Calculated properties

crystal, system, theory, remark, result
GeSe₂ in the amorphous state, "one He atom, at one cell's bottleneck, centred 2.21 Å from the nearest atom of the undisturbed glass, closest contact He to Se 2.81 Å", r2SCAN on r2SCAN+rVV10 geometries, not checked against measurements; a learned potential made the glass, "overall permeation barrier along the optimal minimum-energy path (MEP) through the glass, referenced to the isolated gas species 0.36 eV; E_a for diffusion (highest transition state on the easiest route through the glass vs. the most stable site) 0.34 eV"
GeSe in the amorphous state, "one He atom, at one cell's bottleneck, in a ring of 11 Ge and 8 Se atoms, centred 2.29 Å from the nearest atom of the undisturbed glass, closest contact He to Ge 2.53 Å", r2SCAN on r2SCAN+rVV10 geometries, not checked against measurements; a learned potential made the glass, "overall permeation barrier along the optimal minimum-energy path (MEP) through the glass, referenced to the isolated gas species 0.78 eV; E_a for diffusion (highest transition state on the easiest route through the glass vs. the most stable site) 0.66 eV"
"hydrogenated amorphous silicon carbonitride (a-SiCN:H, 21 at.% H, Si₄₆N₃₂C₂₆H₂₈ cell)", "one CH4 molecule, at one cell's bottleneck, in a ring of 9 Si, 4 C and 5 N atoms, centred 1.18 Å from the nearest atom of the undisturbed glass, closest contact H to H 1.65 Å", rev-vdW-DF2 on r2SCAN+rVV10 geometries, "not checked against measurements; the glass is a bond-switching model; for the intact gas, which may also react with the glass", "overall permeation barrier along the optimal minimum-energy path (MEP) through the glass, referenced to the isolated gas species 3.05 eV; E_a for diffusion (highest transition state on the easiest route through the glass vs. the most stable site) 2.75 eV"
amorphous HfO2, "one triplet O2 molecule, at one cell's bottleneck, in a ring of 4 Hf and 4 O atoms, centred 1.64 Å from the nearest atom of the undisturbed glass, closest contact O to O 2.11 Å", r2SCAN+rVV10, "not checked against measurements; a learned potential made the glass; bonds of the glass change; the search can miss sites where the gas takes an electron or reacts; for the intact gas, which may also react with the glass; the gas is partly an ion, which semilocal DFT favours; some of the gas's spin passes to the glass; a lower path may be missing", "overall permeation barrier along the optimal minimum-energy path (MEP) through the glass, referenced to the isolated gas species 2.96 eV; E_a for diffusion (highest transition state on the easiest route through the glass vs. the most stable site) 2.11 eV; ΔZPE (permeation barrier) 0.05 eV"
amorphous GeS2, "one CH4 molecule, at one cell's bottleneck, in a ring of 12 Ge and 12 S atoms, centred 2.61 Å from the nearest atom of the undisturbed glass, closest contact H to S 2.55 Å", rev-vdW-DF2 on r2SCAN+rVV10 geometries, not checked against measurements; a learned potential made the glass, "overall permeation barrier along the optimal minimum-energy path (MEP) through the glass, referenced to the isolated gas species 0.25 eV; E_a for diffusion (highest transition state on the easiest route through the glass vs. the most stable site) 0.60 eV"
Y₂O₃ in the amorphous state, "one N2 molecule, at one cell's bottleneck, in a ring of 4 Y and 4 O atoms, centred 1.4 Å from the nearest atom of the undisturbed glass, closest contact N to O 2.30 Å", PBE0-D3(BJ) on r2SCAN+rVV10 geometries, "not checked against measurements; a learned potential made the glass; bonds of the glass change; one of the path's saddles is unconfirmed, so the barrier may be too low; a lower path may be missing", "overall permeation barrier along the optimal minimum-energy path (MEP) through the glass, referenced to the isolated gas species 3.49 eV; E_a for diffusion (highest transition state on the easiest route through the glass vs. the most stable site) 2.88 eV"
Ta₂O₅ in the amorphous state, "one He atom, at one cell's bottleneck, in a ring of 6 Ta and 6 O atoms, centred 1.73 Å from the nearest atom of the undisturbed glass, closest contact He to O 2.09 Å", rev-vdW-DF2 on r2SCAN+rVV10 geometries, not checked against measurements; a learned potential made the glass, "overall permeation barrier along the optimal minimum-energy path (MEP) through the glass, referenced to the isolated gas species 0.90 eV; E_a for diffusion (highest transition state on the easiest route through the glass vs. the most stable site) 0.91 eV"
amorphous As2Se3, "one He atom, at one cell's bottleneck, centred 1.68 Å from the nearest atom of the undisturbed glass, closest contact He to As 2.70 Å", r2SCAN+rVV10, not checked against measurements; a learned potential made the glass; a lower path may be missing, "overall permeation barrier along the optimal minimum-energy path (MEP) through the glass, referenced to the isolated gas species 0.55 eV; E_a for diffusion (highest transition state on the easiest route through the glass vs. the most stable site) 0.53 eV; ΔZPE (permeation barrier) 0.04 eV"
CaMgSi₂O₆ in the amorphous state, "one H2 molecule, at one cell's bottleneck, in a ring of 1 Mg, 4 Si and 5 O atoms, centred 1.88 Å from the nearest atom of the undisturbed glass, closest contact H to Mg 1.98 Å", rev-vdW-DF2 on r2SCAN+rVV10 geometries, not checked against measurements; a learned potential made the glass; bonds of the glass change; a lower path may be missing, "overall permeation barrier along the optimal minimum-energy path (MEP) through the glass, referenced to the isolated gas species 1.17 eV; E_a for diffusion (highest transition state on the easiest route through the glass vs. the most stable site) 1.09 eV"
amorphous GeO2, "one NH3 molecule, at one cell's bottleneck, in a ring of 7 Ge and 7 O atoms, centred 1.79 Å from the nearest atom of the undisturbed glass, closest contact H to O 1.69 Å", PBE0-D3(BJ) on r2SCAN+rVV10 geometries, not checked against measurements; a learned potential made the glass; a lower path may be missing, "overall permeation barrier along the optimal minimum-energy path (MEP) through the glass, referenced to the isolated gas species 0.30 eV; E_a for diffusion (highest transition state on the easiest route through the glass vs. the most stable site) 1.40 eV"
Ta₃N₅ in the amorphous state, one Ar atom, r2SCAN+rVV10, "not checked against measurements; a learned potential made the glass; in some cells a lower path may be missing, or what the saddle joins is unconfirmed, or the barrier is only a lower bound for its path", "5-cell median of the bottleneck energy on the easiest permeation path through the glass, relative to the permeant in vacuum 5.70 eV; ZPE-corrected E_a for permeation (energy maximum on the lowest-barrier route through the amorphous solid, relative to the free gaseous permeant, median of 5 cells) 5.74 eV"
Na₂Si₂O₅ in the amorphous state, "one triplet O2 molecule, at one cell's bottleneck, in a ring of 4 Na, 2 Si and 6 O atoms, centred 1.42 Å from the nearest atom of the undisturbed glass, closest contact O to O 2.56 Å", rev-vdW-DF2 on r2SCAN+rVV10 geometries, not checked against measurements; a learned potential made the glass; bonds of the glass change; the search can miss sites where the gas takes an electron or reacts, "overall permeation barrier along the optimal minimum-energy path (MEP) through the glass, referenced to the isolated gas species 0.83 eV; E_a for diffusion (highest transition state on the easiest route through the glass vs. the most stable site) 1.10 eV"
amorphous SiO_x network with stoichiometry x = 1.75 (represented by Si₄₀O₇₀), one HF molecule, r2SCAN+rVV10, "not checked against measurements; the glass is a bond-switching model; in some cells one of the path's saddles is unconfirmed, so the barrier may be too low", "5-cell median of the bottleneck energy on the easiest permeation path through the glass, relative to the permeant in vacuum 0.07 eV; ZPE-corrected E_a for permeation (energy maximum on the lowest-barrier route through the amorphous solid, relative to the free gaseous permeant, median of 5 cells) 0.15 eV; median of E_TS − E_min for diffusion over 5 cells (TS: highest point of the easiest path through the glass, min: lowest-energy site) 0.56 eV; ZPE-corrected diffusion barrier (highest point on the lowest-barrier path through the glass, relative to the most stable site, median of 5 cells) 0.56 eV"
amorphous SiO_x network with stoichiometry x = 1.5 (represented by Si₄₄O₆₆), one triplet O2 molecule, PBE0-D3(BJ) on r2SCAN+rVV10 geometries, not checked against measurements; the glass is a bond-switching model; the search can miss sites where the gas takes an electron or reacts, "5-cell median of the bottleneck energy on the easiest permeation path through the glass, relative to the permeant in vacuum 0.79 eV; median of E_TS − E_min for diffusion over 5 cells (TS: highest point of the easiest path through the glass, min: lowest-energy site) 0.99 eV"
TiSi₂O₆ in the amorphous state, "one CO2 molecule, at one cell's bottleneck, in a ring of 3 Ti, 3 Si and 6 O atoms, centred 2.28 Å from the nearest atom of the undisturbed glass, closest contact O to O 2.58 Å", r2SCAN on r2SCAN+rVV10 geometries, "not checked against measurements; a learned potential made the glass; for the intact gas, which may also react with the glass", "overall permeation barrier along the optimal minimum-energy path (MEP) through the glass, referenced to the isolated gas species 1.13 eV; E_a for diffusion (highest transition state on the easiest route through the glass vs. the most stable site) 1.33 eV"